crystal & symmetry & case & functional & remark & result \\
\hline
bare Rh(111) slab & - & O atom (bonded to C, and to Rh of the surface) of intact adsorbed HCOOH, surface coverage 1.01 nm⁻² & r2SCAN ΔSCF on r2SCAN+rVV10 geometries & not checked against measurements; at best metastable, as a reacted form is lower & core-level O 1s binding-energy shift (relative to O bonded to C in gaseous HCOOH, after adding the adsorbate-free surface's work function) -1.46 eV; initial-state part of the O 1s shift (relative to O bonded to C in gaseous HCOOH, after adding the adsorbate-free surface's work function) 1.95 eV; final-state (screening) part of the O 1s shift (relative to O bonded to C in gaseous HCOOH, after adding the adsorbate-free surface's work function) -3.41 eV \\
low-density amorphous InGaZnO$_4$ (5.24 g/cm³) & - & O atom (neighbours Zn at 1.92 Å (which has 4 O), Zn at 1.97 Å (4 O), Zn at 2.13 Å (4 O), In at 2.17 Å (6 O)), quenched sample no. 5, free of defects & r2SCAN ΔSCF & not checked against measurements; a learned potential made the glass & core-level O 1s binding-energy shift (relative to its element's mean in the defect-free film) -0.42 eV \\
amorphous In-Ga oxide (In:Ga = 2:1) & - & O atom (neighbours Ga at 2.00 Å (which has 5 O), In at 2.08 Å (6 O), Ga at 2.14 Å (6 O), In at 2.19 Å (6 O)), defect-free, quenched sample 2 & HSE06 ΔSCF on r2SCAN geometries & not checked against measurements; a learned potential made the glass & core-level O 1s binding-energy shift (relative to its element's mean in the defect-free film) 0.31 eV \\
In-Ga-Zn oxide (amorphous, 2:1:2 metal atomic ratio) & - & O atom (neighbours Ga at 1.80 Å (which has 4 O), Ga at 1.89 Å (3 O), Zn at 1.95 Å (5 O); 3.0 Å from the defect) at an O vacancy holding one H (charge -1; as H on metal; the missing O was bonded to 1 In, 1 Ga and 2 Zn; nearest metals Ga at 1.5 Å, In at 1.9 Å, Zn at 2.2 Å, In at 3.0 Å and In at 3.6 Å) & HSE06 ΔSCF on r2SCAN geometries & not checked against measurements; a learned potential made the glass; metals trap two of the electrons, and in HSE06 such forms are almost never as stable as charge +1; without the cell's charged background, about 0.2 eV higher per unit of positive charge & core-level O 1s binding-energy shift (relative to its element's mean in the defect-free film) -0.12 eV \\
H-covered Ru(0001) (θ = 1 ML, fcc sites) & - & O atom (in C4H10AlO; bonded to C and Al, and to Ru of the surface) of reacted AlMe2(OiPr) (split into C4H10AlO (on Ru) and CH4 (with H from the slab, with no bond to the surface)), surface coverage 0.99 nm⁻² & r2SCAN ΔSCF on r2SCAN+rVV10 geometries & not checked against measurements; other products may be lower & core-level O 1s binding-energy shift (relative to O bonded to C and Al in gaseous AlMe2(OiPr), after adding the adsorbate-free surface's work function) -1.09 eV; initial-state part of the O 1s shift (relative to O bonded to C and Al in gaseous AlMe2(OiPr), after adding the adsorbate-free surface's work function) 1.48 eV; final-state (screening) part of the O 1s shift (relative to O bonded to C and Al in gaseous AlMe2(OiPr), after adding the adsorbate-free surface's work function) -2.57 eV \\
amorphous form of Ga$_2$O$_3$ & - & O atom (of those within 4 Å) whose 1s level changes most at an O vacancy (charge +2) & LAK ΔSCF on r2SCAN geometries & not checked against measurements; a learned potential made the glass; without the cell's charged background, about 0.2 eV higher per unit of positive charge; some sites aren't minima in HSE06; some sites include a lasting rearrangement of the glass & core-level O 1s binding-energy shift (relative to its element's mean in the defect-free film, mean over 16 sites) 0.43 eV; core-level O 1s binding-energy shift (relative to its element's mean in the defect-free film, lowest of 16 sites) -0.02 eV; core-level O 1s binding-energy shift (relative to its element's mean in the defect-free film, highest of 16 sites) 0.85 eV \\
amorphous-SiO$_2$/β-Ga$_2$O$_3$(010) stack & - & O atom (bonded to 2 Si at 1.61 Å with an angle of 127°; 6.2 Å into the amorphous SiO2 from the interface) in a stack & r2SCAN ΔSCF on HSE06 geometries & atoms' shifts narrowly missed their lab check; one small model of the interface; includes this model's interface dipole & core-level O 1s binding-energy shift (relative to the mean line inside the β-Ga2O3) 0.81 eV \\
In-Ga-Zn oxide (amorphous, 5:1:6 metal atomic ratio) & - & O atom (neighbours Ga at 1.87 Å (which has 4 O), Zn at 2.01 Å (4 O), In at 2.09 Å (5 O); 2.37 Å from the defect) at an O vacancy (charge +2; the missing O was bonded to 2 In and 1 Zn; nearest metals Zn at 2.1 Å, In at 2.4 Å, In at 2.4 Å, Zn at 3.0 Å and In at 3.3 Å) & HSE06 ΔSCF on r2SCAN geometries & not checked against measurements; a learned potential made the glass; includes a lasting rearrangement of the glass; without the cell's charged background, about 0.2 eV higher per unit of positive charge & core-level O 1s binding-energy shift (relative to its element's mean in the defect-free film) 0.50 eV \\
4H-CSi & P6$_3$mc & O at an interstitial site (O$_\text{i}$), 4H polytype, charge -2, atom: O with 4 Si at 1.77 to 1.79 Å and 2 C at 2.31 Å, part of the defect & HSE06 ΔSCF on r2SCAN geometries & such values missed their lab check & core-level O 1s binding-energy shift (relative to O on C's site at charge +2) -4.64 eV \\
Al2O3 on Al0.25Ga0.75N(0001) & - & O atom (bonded to 3 Al at 1.86 to 1.91 Å; 2.4 Å from the defect's centre; 1.3 Å into the amorphous Al2O3 from the interface at the N face (000-1) of Al0.25Ga0.75N) at an O vacancy (charge +2; 3.2 Å into the amorphous Al2O3 from the interface at the N face (000-1) of Al0.25Ga0.75N) in a stack & r2SCAN ΔSCF on HSE06 geometries & atoms' shifts narrowly missed their lab check; one small model of the interface; the glass has partly ordered; includes a wider rearrangement of the stack; atoms move off their sites; not converged with the cell's size & core-level O 1s binding-energy shift (relative to the same atom without the defect) 0.74 eV \\
amorphous HfO2 on amorphous In2O3 & - & O atom (bonded to 1 H at 0.97 Å, 2 In at 2.13 to 2.18 Å and 1 Hf at 2.49 Å; bonded to the added H; 0.7 Å into the amorphous In2O3 from the interface) at an O vacancy with added 2 H (charge +4; 2.1 Å into the amorphous In2O3 from the interface) in a stack & PBEsol ΔSCF on HSE06 geometries & atoms' shifts narrowly missed their lab check; one small model of the interface; the passivant doesn't stay bonded at the defect & core-level O 1s binding-energy shift (relative to the same atom without the defect) 2.66 eV; initial-state part of the O 1s shift (relative to the same atom without the defect) 1.99 eV; final-state (screening) part of the O 1s shift (relative to the same atom without the defect) 0.67 eV \\
α-cristobalite SiO$_2$(101) surface with 4.9 single silanol groups per nm² & - & O atom (in H3O3Si; bonded to 2 O) of the adsorbed product of the step O-SiH3* + O3 → O-SiH2(OOOH)* (earlier: SiH3(NiPr2) binds at O-H and loses NiPr2 as HNiPr2), surface coverage 0.61 nm⁻² & PBEsol ΔSCF on r2SCAN+rVV10 geometries & not checked against measurements; the product may have lower forms; less sure, as electrons probably drifted into a level that the hole pulls down & core-level O 1s binding-energy shift (relative to O bonded to 2 O in gaseous O3) -6.19 eV \\
m-O$_2$Zr & - & substitutional Pb impurity at the Zr site (Pb$_\text{Zr}$), charge 0, atom: O with 1 Pb at 2.17 Å and 3 Zr at 2.18 to 2.27 Å, 2.2 Å from the defect & HSE06 ΔSCF on r2SCAN geometries & such values missed their lab check & core-level O 1s binding-energy shift (relative to the same site in the perfect crystal) 0.06 eV; core-level O 1s binding-energy shift (relative to the mean over O's sites in the perfect crystal) 0.31 eV \\
amorphous HfO$_2$ bearing 6.7 OH groups per square nanometer & - & O atom (bonded to H and C; donating an H bond to O) of intact adsorbed HCOOH, surface coverage 0.84 nm⁻² & PBEsol ΔSCF on r2SCAN+rVV10 geometries & not checked against measurements; one small patch, and a learned potential made the glass; at best metastable, as a reacted form is lower & core-level O 1s binding-energy shift (relative to O bonded to H and C in gaseous HCOOH) -2.53 eV \\
SiO$_2$/Si(001) (model 2) & - & O atom (bonded to 2 Si at 1.62 to 1.64 Å with an angle of 142°; 3.5 Å from the defect's centre; 1.4 Å into the amorphous SiO2 from the interface) at a Si dangling bond (backed by three Si, a model of the Pb1 centre) (charge +1; 1.4 Å into the Si from the interface) in a stack & r2SCAN ΔSCF on HSE06 geometries & atoms' shifts narrowly missed their lab check; one small model of the interface & core-level O 1s binding-energy shift (relative to the same atom without the defect) 0.39 eV \\
amorphous InZnO_x (In/Zn = 2/1) & - & O atom (neighbours Zn at 1.88 Å (which has 4 O), In at 2.07 Å (5 O), In at 2.13 Å (5 O); 2.49 Å from the defect) at interstitial H (charge -1; as H on metal; nearest metals Zn at 1.6 Å, In at 2.1 Å, In at 3.1 Å, In at 3.6 Å and Zn at 3.6 Å) & HSE06 ΔSCF on r2SCAN geometries & not checked against measurements; a learned potential made the glass; usually not the lowest form at this charge; without the cell's charged background, about 0.2 eV higher per unit of positive charge & core-level O 1s binding-energy shift (relative to its element's mean in the defect-free film) -0.38 eV \\